Relaxed structures from a DFT study of gaseous AlCl2(iPr-amd); name: dichloro(N,N'-diisopropylacetamidinato)aluminium

They can include metastable forms and fragments. An ion may have rearranged or come apart. Learned potentials proposed many of the starting structures.

The cation of AlCl2(iPr-amd) (1 Al, 8 C, 2 Cl, 17 H and 2 N atoms, charge +1, doublet), relaxed in ωB97X-D3(BJ):
30
pbc="F F F"
Al 0.423 1.769 0.303
Cl 0.596 3.025 -1.326
Cl 0.669 2.298 2.285
C 2.65 -1.321 1.301
C 2.368 -0.749 -0.101
C 3.434 0.241 -0.559
N 1.094 -0.052 -0.04
C -0.127 -0.587 -0.143
C -0.482 -2.014 -0.387
N -0.992 0.421 0.04
C -2.44 0.337 -0.032
C -3.03 1.32 0.977
C -2.844 0.669 -1.481
H 3.622 -1.835 1.282
H 2.695 -0.512 2.045
H 1.881 -2.044 1.608
H 2.278 -1.578 -0.821
H 4.407 -0.266 -0.632
H 3.191 0.666 -1.544
H 3.537 1.064 0.168
H -1.228 -2.089 -1.191
H 0.399 -2.607 -0.658
H -0.924 -2.44 0.528
H -2.747 -0.693 0.207
H -2.735 2.353 0.731
H -2.699 1.094 2.001
H -4.127 1.266 0.946
H -2.415 -0.045 -2.199
H -3.94 0.623 -1.558
H -2.514 1.683 -1.751

The anion of AlCl2(iPr-amd) (1 Al, 8 C, 2 Cl, 17 H and 2 N atoms, charge -1, doublet), relaxed in ωB97X-D3(BJ):
30
pbc="F F F"
Al 0.378 1.64 -0.379
Cl 0.696 3.085 -1.963
Cl 0.662 2.763 1.468
C 2.373 -1.169 1.32
C 2.34 -0.738 -0.155
C 3.541 0.146 -0.491
N 1.139 -0.025 -0.489
C -0.147 -0.617 -0.366
C -0.455 -1.898 -1.096
N -1.041 0.483 -0.46
C -2.428 0.368 -0.103
C -2.623 -0.025 1.37
C -3.122 1.697 -0.408
H 3.284 -1.751 1.555
H 2.34 -0.278 1.969
H 1.489 -1.783 1.555
H 2.42 -1.66 -0.772
H 4.495 -0.366 -0.277
H 3.52 0.434 -1.554
H 3.505 1.071 0.109
H -0.436 -1.744 -2.2
H 0.28 -2.684 -0.855
H -1.454 -2.282 -0.829
H -2.918 -0.415 -0.724
H -2.188 0.75 2.023
H -2.097 -0.97 1.582
H -3.692 -0.149 1.622
H -2.995 1.961 -1.469
H -4.2 1.654 -0.175
H -2.67 2.502 0.196

The neutral form of AlCl(iPr-amd) (1 Al, 8 C, 1 Cl, 17 H and 2 N atoms, doublet), relaxed in ωB97X-D3(BJ):
29
pbc="F F F"
Al 1.661 0.477 -0.901
Cl 3.377 0.138 0.343
C 0.511 3.524 0.489
C -0.188 2.266 1
C 0.178 1.976 2.458
N 0.191 1.156 0.142
C -0.426 -0.017 0.047
C -1.755 -0.355 0.659
N 0.306 -0.872 -0.662
C -0.091 -2.213 -1.055
C -0.856 -2.196 -2.381
C 1.164 -3.08 -1.141
H 0.242 4.399 1.101
H 1.605 3.395 0.538
H 0.236 3.728 -0.557
H -1.28 2.428 0.929
H -0.345 1.08 2.83
H 1.261 1.794 2.543
H -0.091 2.823 3.11
H -2.412 -0.824 -0.087
H -1.609 -1.076 1.478
H -2.251 0.536 1.063
H -0.748 -2.636 -0.273
H -1.163 -3.213 -2.674
H -0.218 -1.782 -3.179
H -1.759 -1.569 -2.315
H 1.85 -2.68 -1.906
H 1.699 -3.089 -0.18
H 0.91 -4.115 -1.417

The cation of AlCl(iPr-amd) (1 Al, 8 C, 1 Cl, 17 H and 2 N atoms, charge +1, singlet), relaxed in ωB97X-D3(BJ):
29
pbc="F F F"
Al 1.632 0.332 -0.622
Cl 3.512 0.682 -1.299
C 0.669 3.455 0.584
C -0.171 2.276 1.062
C -0.03 2.034 2.564
N 0.251 1.091 0.302
C -0.431 -0.054 0.123
C -1.804 -0.335 0.632
N 0.315 -0.932 -0.57
C -0.088 -2.271 -1.021
C -0.784 -2.191 -2.379
C 1.157 -3.152 -1.059
H 0.377 4.376 1.109
H 1.739 3.28 0.791
H 0.541 3.625 -0.497
H -1.227 2.475 0.817
H -0.635 1.177 2.898
H 1.022 1.838 2.827
H -0.363 2.919 3.126
H -2.409 -0.813 -0.15
H -1.728 -1.041 1.475
H -2.302 0.577 0.98
H -0.787 -2.679 -0.273
H -1.11 -3.191 -2.702
H -0.095 -1.796 -3.143
H -1.671 -1.54 -2.347
H 1.892 -2.752 -1.779
H 1.631 -3.217 -0.068
H 0.898 -4.171 -1.382

The anion of AlCl(iPr-amd) (1 Al, 8 C, 1 Cl, 17 H and 2 N atoms, charge -1, singlet), relaxed in ωB97X-D3(BJ):
29
pbc="F F F"
Al 1.697 0.581 -1.178
Cl 3.183 0.127 0.566
C 0.47 3.528 0.477
C -0.192 2.247 0.983
C 0.223 1.955 2.432
N 0.191 1.162 0.112
C -0.392 -0.023 0.055
C -1.738 -0.361 0.661
N 0.341 -0.883 -0.631
C -0.088 -2.202 -1.029
C -0.831 -2.172 -2.372
C 1.148 -3.102 -1.107
H 0.2 4.392 1.108
H 1.566 3.409 0.488
H 0.173 3.733 -0.563
H -1.292 2.404 0.959
H -0.294 1.061 2.819
H 1.305 1.752 2.465
H -0.012 2.805 3.098
H -2.415 -0.769 -0.104
H -1.617 -1.127 1.444
H -2.21 0.522 1.111
H -0.771 -2.629 -0.265
H -1.135 -3.186 -2.69
H -0.175 -1.736 -3.142
H -1.734 -1.542 -2.312
H 1.855 -2.694 -1.847
H 1.666 -3.122 -0.136
H 0.881 -4.132 -1.401
